VAu6Zn in P4/mmm by rMS-RPBEl -> electronic DOS in a window of about ±0.4 eV centered on the Fermi energy 0.577 states/eV per atom, maximum atom-resolved spin moment 2.501 Bohr magnetons
monoclinic dicesium uranyl tetrachloride in C2/m by PBEsol -> computed minimum direct band gap 2.376 eV
monoclinic Sc4PAsBi2 in P2/m, under biaxial strain of -1% in the (010) plane by r²SCAN -> cell parameter a 6.828 angstrom, lattice parameter b 4.013 angstrom, unit cell dimension c 7.053 angstrom, mass per unit volume 6.389 g/cm3, mean nearest-neighbour (NN) spacing 2.762 angstrom, shortest P–neighbor distance in the first coordination shell 2.680 angstrom
Sr2CrTaO6 in Fm-3m, spins ferromagnetic by HLE17 -> maximum atom-resolved spin moment 2.903 Bohr magnetons
Ba6SnO8 in Fm-3m, +3% biaxial strain in the (001) plane by PBEsol (remark: doubtful: two programs disagree under PBEsol) -> ΔE vs. the undeformed cell 15.71 meV per atom
zinc-blende magnesium sulphide by PBEsol -> computed energy band gap 3.33 eV
tetragonal Ni5LiP in P4/mmm, uniaxial strain ε = +3% along [110] by r²SCAN -> electronic DOS in a window of about ±0.2 eV centered on the Fermi energy 0.845 states/eV per atom, spin polarization near the Fermi level -57.67 %, maximum atom-resolved spin moment 0.505 Bohr magnetons, ΔE vs. the undeformed cell 5.489 meV per atom, stress along the uniaxial loading direction (positive for tension) 5.074 GPa
tetragonal MgHgSn2As4 in I-4 by r²SCAN -> shear modulus (VRH average) 25.19 GPa, Hill-averaged Young's modulus 65.47 GPa, elastic modulus C11 76.18 GPa, elastic modulus C12 44.01 GPa, elastic modulus C13 43.81 GPa, elastic modulus C33 74.68 GPa